crystal & case & functional & remark & avg. bond length (stretching bonds) [Å] \\
\hline
low-cristobalite SiO2(101) (single-silanol coverage: 4.9 nm⁻²) & band of the symmetric C-H stretch of CH3 bonded to C (2 modes per cell) at the reacting site after the step O-H* + Hf(MeCp)2Me(OMe) → O-Hf(MeCp)2Me* + MeOH, cell covering 1.6 square nanometres & DFT (PBEsol) & the product may have lower forms & 1.104 \\